Computed values

formula	space group	case	functional	remark	result
Si3H8* → SiH3SiH2* + SiH3* on Si/CoSi2(111) (Si-terminated substrate, 16.1 added Si/nm²)	-	in-plane cell area 1.12 nm²	harmonic transition-state theory on RPBE//rev-vdW-DF2	-	log10 of the reverse reaction rate per site in s⁻¹ at unit coverages and 300 °C -6.9; common logarithm of the reaction probability per molecule striking the surface from the gas at 300 °C -17.0
O vacancy in the vicinity of the a-In3GaZn2O8/a-Al2O3 interface	-	z = 2.2 Å into amorphous Al2O3, with z = 0 at interface 1	TASK	one site in one model; one charge is only metastable; a nearby site is lower; a lower state of another sort isn't counted; a lower structure may be missing; the same calculation in HSE06 missed its lab check	ε(+2/+1) − E_VBM, a-In3GaZn2O8 2.58 eV; ε(+2/0) − E_VBM, a-In3GaZn2O8 2.24 eV
gas-phase ion-pair formation e⁻ + Mo(iPrCp)2H2 → Mo(iPrCp)2H⁺ (rearranged) + H⁻ + e⁻	-	-	PBE0-D3(BJ)//ωB97X-D3(BJ)	not checked against measurements; a ground state's spin is unsure	thermodynamic energy threshold E_thr at 0 K 7.89 eV
amorphous TiO2 with 4.1 OH per nm²	-	reaction Ru(dmbd)(CO)3 → Ru(dmbd)(CO)2* + CO (Ru(dmbd)(CO)3 = tricarbonyl(2,3-dimethylbutadiene)ruthenium), 1.46 nm² cell	r2SCAN+rVV10	this method missed its lab check on barriers; one patch of a glass that a learned potential made	activation barrier relative to the adsorbed state 1.78 eV; ETS − E(separated reactants) 0.77 eV
monoclinic HfO2	P21/c	Ru migration by the interstitial mechanism, path: the lowest for long-range travel within one plane, charge +1	hybrid DFT (HSE06)	the supercell may bias an open shell's anisotropy; not checked against measurements	slope of migration energy vs. tensile biaxial strain in the (001) plane 86 meV/%; slope of the hopping barrier versus tensile strain for uniaxial loading along [100] -77 meV/%
porous OSG low-k dielectric (SiCOH) with Si:CH3 = 3:2 (represented by Si27C18O45H54)	-	reaction Si-CH3 + H2O → Si-OH + CH4 of one molecule with one Si-CH3 bond, single site chosen for a low-energy product: bond length 1.84 Å, Si under attack with 3 O and 1 C neighbors, departing C with 3 H and 1 Si neighbors and angles to the bond of 110°, 111° and 111°	r2SCAN+rVV10	not checked against measurements; the glass is a bond-switching model	E(pre-reaction complex) − E(empty glass) − E(free molecule) -0.27 eV
bare NiSi(010), in the setting Pnma, whose b is the shortest axis	-	surface Ni atom (bonded to 6 Si; 1.4 Å below the surface's top heavy atom; one of 4 alike)	r2SCAN ΔSCF on r2SCAN+rVV10 geometries	its lab check passed, but had no case like this; the thin slab distorts; the surface is metastable, as it has a lower form	ΔBE(Ni 2p3/2) vs. the substrate peak -0.25 eV; initial-state contribution to the substrate-referenced nickel 2p3/2 binding-energy shift -0.17 eV; screening component of the substrate-referenced nickel 2p3/2 binding-energy shift -0.08 eV
a-InGaZnO (In:Ga:Zn = 1:2:1)	-	O atom (bonded to 2 In, 1 Ga and 1 Zn; to 1 In, 1 Ga and 1 Zn without the defect; 2.54 Å from the defect) at an O vacancy (charge 0; the missing O was bonded to 1 In, 2 Ga and 1 Zn; nearest metals Ga at 1.6 Å, In at 1.6 Å, Zn at 1.9 Å, Ga at 3.2 Å and Ga at 3.2 Å)	DFT (r2SCAN)	such values missed their lab check; a learned potential made the glass; includes a lasting rearrangement of the glass	¹⁷O NMR quadrupolar coupling parameter C_Q 2.64 MHz; asymmetry parameter η of the electric field gradient tensor 0.39
gaseous BCl2(OSiMe3)	-	name: dichloro(trimethylsiloxy)borane	r2SCAN-D4//ωB97X-D3(BJ)	not checked against measurements; the ion is at best metastable	VDE of the anion 1.67 eV
amorphous Al2O3 with 7.2 OH per nm²	-	reaction [C6H5N]H* + Hf(NMe2)4 → [C6H5N]Hf(NMe2)3* + HNMe2 (Hf(NMe2)4 = tetrakis(dimethylamido)hafnium) at a full inhibitor layer of aniline (bound by aniline + OH* → C6H6N* + H2O; 4.5 per nm²), 1.11 nm² cell, gas at 10 Pa	transition-state theory on optB88-vdW//r2SCAN+rVV10	not checked against measurements; from a constrained structure, not a true saddle; one patch of a glass that a learned potential made; the slab has a lower form; with estimated vibrations	Arrhenius activation energy of the reaction from the adsorbed state at 250 °C 5.22 eV; log10 k_fwd (k_fwd in s⁻¹, adsorbed reactant) at 250 °C -40.4; log10 of the reactive sticking probability at 250 °C -51.5
a-InGaZnO (In:Ga:Zn = 1:1:4)	-	Zn atom (bonded to 4 O; 3.08 Å from the defect) at an O vacancy (charge +2; the missing O was bonded to 2 Ga and 1 Zn; nearest metals Zn at 2.6 Å, Ga at 3.0 Å, Zn at 3.1 Å, Ga at 3.1 Å and In at 3.1 Å)	LAK on r2SCAN geometries	such values missed their lab check; a learned potential made the glass; includes a lasting rearrangement of the glass; the sign means little, as η is near 1	electric quadrupole interaction constant C_Q(⁶⁷Zn) 16.7 MHz
unmodified cobalt (0001)	-	ordered monolayer of the thiol C11H24OS (R-SH → RS* + ½ H2, R = 11-hydroxyundecyl), 1-molecule cell, 3.81 molecules/nm²	optB88-vdW on rev-vdW-DF2 geometries	not checked against measurements	energy of reaction per attached molecule starting from the unfunctionalised substrate and the gas (negative if downhill) -2.91 eV
gas-phase ion-pair formation e⁻ + Si(iPr)F3 → SiF3⁻ + iPr⁺ + e⁻	-	-	r2SCAN-D4//ωB97X-D3(BJ)	not checked against measurements	thermodynamic energy threshold E_thr at 0 K 8.91 eV
monoclinic Ga2O3	-	molybdenum dopant on a gallium site, energetically preferred configuration in each charge state	hybrid DFT (HSE06)	the supercell may bias an open shell's anisotropy; not checked against measurements	ΔE_form at ε_vol = -1.5% (hydrostatic), q = +1, EF at VBM 81 meV; ΔE_form at ε_vol = +1.5% (hydrostatic), q = +1, EF at VBM -78 meV; change in defect formation energy at -2% biaxial strain in the (001) plane for charge state +1, with the Fermi level at the VBM 140 meV; change in defect formation energy at +2% biaxial strain in the (001) plane for charge state +1, with the Fermi level at the VBM -58 meV; strain-induced shift in formation energy for charge state q = +1 with EF at the valence band maximum, uniaxial stress along [100], ε = -1% 4 meV; strain-induced shift in formation energy for charge state q = +1 with EF at the valence band maximum, uniaxial stress along [100], ε = +1% -1 meV
4H-SiC	P63mc, no. 186	mercury dopant on a silicon site, at the h site of Si, total magnetic moment 2 μ_B for q = 0 and 1 μ_B for q = -1	DD-r2SCAN	such values missed their lab check	photoluminescence linewidth at 0 K for recombination of a conduction-band electron with the defect in charge state 0 0.32 eV; PL FWHM (0 K, hole capture, initial charge -1) 0.31 eV
methylated amorphous SiO2 as a model for SiOCH, with 2.8 Si–CH3 nm⁻² and 1.4 OH nm⁻²	-	tricarbonyl(cycloheptatriene)molybdenum adsorbed, surface cell area 1.45 nm², p = 10 Pa	transition-state theory on rev-vdW-DF2//r2SCAN+rVV10	not checked against measurements; one patch of a glass that a learned potential made; the slab may have a lower form	log10 of the equilibrium fractional coverage of the molecular (non-dissociated) precursor state at 250 °C, ignoring its reactions -8.5
isolated V⁰–Tc⁰ atom pair	-	lowest electronic state found, relative to the separated-atom limit	scalar-relativistic Hartree-Fock	not checked against measurements	interatomic potential energy U(r) at r = 0.25 Å 10168.3 eV; interatomic potential energy U(r) at r = 0.3 Å 6747.6 eV; interatomic potential energy U(r) at r = 0.35 Å 4503.5 eV; interatomic potential energy U(r) at r = 0.4 Å 3137.1 eV; interatomic potential energy U(r) at r = 0.45 Å 2256.0 eV; interatomic potential energy U(r) at r = 0.5 Å 1656.7 eV
Y-doped wurtzite GaN with Y on 16.7% of cation sites	-	(0001) layer biaxially strained by -3%, one Ga40Y8N48 quasirandom cell, no configurational averaging	DFT (r2SCAN)	not checked against measurements	√(C33^D/ρ) 7.50 km/s
low-density a-InGaZnO4 (ρ = 4.75 g/cm³)	-	O atom (bonded to 2 Ga and 1 Zn; 3.94 Å from the defect) at an O vacancy (charge 0; the missing O was bonded to 3 In; nearest metals In at 1.7 Å, In at 1.9 Å, In at 2.0 Å, Zn at 3.1 Å and Zn at 3.4 Å)	DFT (r2SCAN)	such values missed their lab check; a learned potential made the glass	¹⁷O NMR quadrupolar coupling parameter C_Q 4.97 MHz; asymmetry parameter η of the electric field gradient tensor 0.42
Mo(110) (clean surface)	-	Al atom (in C2H6Al; bonded to 2 C, and to 3 Mo of the surface) of the adsorbed product of the step AlMe3 → AlMe2* + Me*, at a coverage of 0.89/nm²	r2SCAN on r2SCAN+rVV10 geometries	the product may have lower forms	ground-state Bader charge of Al 1.65 e; net Bader charge of the core-ionized aluminum atom, core-hole charge included 0.78 e; extra electrons in the adsorbate's Bader volumes with the core hole relative to the ground state (overestimate of charge transfer) 1.60
a-In-Zn-O (cation ratio In:Zn = 1:2)	-	In atom (bonded to 6 O at 2.07 to 2.46 Å), defect-free, melt-quenched sample 2	DFT (r2SCAN)	such values missed their lab check, which had only other elements; a learned potential made the glass	C_Q(¹¹⁵In) -219 MHz; asymmetry parameter η of the electric field gradient tensor 0.79
Σ29(520)[001] symmetric tilt GB in fcc Ir	-	-	RPBE	not checked against measurements	separation work 3.84 J m-2
a free-standing (001) film of 6 cation layers cut from polar orthorhombic (Pca21) ZrO2	-	polar axis c, 1×2 cell, with 3 × (OH⁻ added on the positive face and H⁺ added on the negative face) per 53 Å² cell	r2SCAN+rVV10	not checked against measurements	average M–O_2c bond length on the positive polar face 2.00 Å; mean net Bader charge of O coordinated to 2 metal atoms at the positive polar face -1.28 e; average M–O_3c bond length on the positive polar face 2.08 Å; mean net Bader charge of O coordinated to 3 metal atoms at the positive polar face -1.31 e; average M–O_4c bond length on the positive polar face 2.22 Å; mean net Bader charge of O coordinated to 4 metal atoms at the positive polar face -1.36 e
a-InGaZnO (In:Ga:Zn = 4:2:3)	-	In atom (bonded to 5 O; 3.28 Å from the defect) at an O vacancy (charge +2; the missing O was bonded to 4 In; nearest metals In at 2.3 Å, In at 2.3 Å, In at 2.6 Å, In at 2.6 Å and In at 3.3 Å)	DFT (r2SCAN)	not checked against measurements; a learned potential made the glass; without the cell's charged background, about 0.2 eV higher per unit of positive charge; with the core hole its sign may differ	In 1s binding energy shift in the initial-state approximation, relative to the In mean in the pristine film 0.08 eV; initial-state In 1s core-level binding energy shift relative to the same atom in the defect-free structure 0.17 eV
bare Cu(111)	-	reaction [C4H9O3P]H* + Hf(MeCp)2Me(OMe) → [C4H9O3P]Hf(MeCp)2(OMe)* + CH4 (Hf(MeCp)2Me(OMe) = methoxo(methyl)bis(methylcyclopentadienyl)hafnium) at a full inhibitor layer of butylphosphonic acid (bound by BuPO3H2 → PC4H10O3* + ½ H2; 5.4 per nm²), 1.48 nm² cell, gas at 10 Pa	transition-state theory on r2SCAN+rVV10	not checked against measurements; from a constrained structure, not a true saddle; the final products' energy is unknown; with estimated vibrations	base-10 logarithm of the per-site net rate in s⁻¹ at 150 °C, assuming no competing reactions -55.8; base-10 logarithm of the per-site net rate in s⁻¹ at 250 °C, assuming no competing reactions -45.6; base-10 logarithm of the per-site net rate in s⁻¹ at 350 °C, assuming no competing reactions -38.6
gas-phase ligand-exchange reaction Rh(CH2CHCH2)(CO)2 + Si2H6 → RhH(CO)2 + CH2CHCH2SiH2SiH3	-	-	ωB97M-V//ωB97X-D3(BJ)	-	κ_Eck at 100 °C for the highest-lying TS 1; κ_Eck at 200 °C for the highest-lying TS 1; κ_Eck at 300 °C for the highest-lying TS 1; κ_Eck at 400 °C for the highest-lying TS 1
tBuOH adsorbed on bare Ge(100), with buckled dimers (p(2×2))	-	0.78 intact molecules per nm²	r2SCAN+rVV10	-	total Bader charge summed over the adsorbate atoms, net of nuclear charge 0.03 e; vacuum level shift ΔE_vac due to adsorption -0.90 eV
Ir(EtCp)(cod) adsorbed on Si-terminated IrSi(011) (axes b < a < c)	-	cod: 1,5-cyclooctadiene	rev-vdW-DF2	-	closest Ir(ads)–Si(surf) contact 2.83 Å; longest intra-adsorbate C-C bond length 1.53 Å; maximum Ir-C bond length within the adsorbate 2.31 Å
regular Si-N bond near the interface of Si3N4 on the polar faces of GaN	-	1.1 Å into the amorphous Si3N4 from interface 2, the N face, (000-1), of GaN against Si3N4, total charge 0, reaction: Si-N + HF → Si-F + H-N	r2SCAN+rVV10	one path at one site in one model; the bonds that change differ from those named; may include a change elsewhere in the stack; not checked against measurements	initial-state energy, EIS, with the lone neutral site and HF in the gas phase as the energy zero -0.74 eV; ETS − E(site⁰) − E(HF, gas) 2.19 eV; final-state energy on the reaction path, measured from the unreacted neutral site and isolated HF -1.01 eV
adsorbed Cu monomer on graphene	-	-	transition-state theory on r2SCAN+rVV10	this method missed its lab check on barriers; only a scale, as the barrier is under 3 kT	k_hop per path along the easiest direction (T = 25 °C) 7.9e+11 s⁻¹; k_hop per path along the easiest direction (T = 100 °C) 8.2e+11 s⁻¹; k_hop per path along the easiest direction (T = 250 °C) 8.5e+11 s⁻¹; k_hop per path along the easiest direction (T = 400 °C) 8.6e+11 s⁻¹
elementary step OCCHCO* + * → CHCO* + CO* on Ru(10-11)	-	-	r2SCAN+rVV10//rev-vdW-DF2	the same calculation in rev-vdW-DF2 missed its lab check	reaction barrier measured from the adsorbed reactant 1.06 eV
a regular O atom near the interface of amorphous HfO2 on amorphous InGa3Zn2O8	-	6.3 Å into the amorphous InGa3Zn2O8 from interface 2, total charge +1, reaction: O-H → H on another O, sought towards the channel's middle	HSE06 + transition-state theory with a kT/h prefactor	one path at one site in one model; the products have a lower arrangement; not checked against measurements	log10 of the reverse-reaction rate per second with zero-point vibrational energy correction, 125 °C 3.1; log10 of the reverse-reaction rate per second with zero-point vibrational energy correction, 400 °C 7.4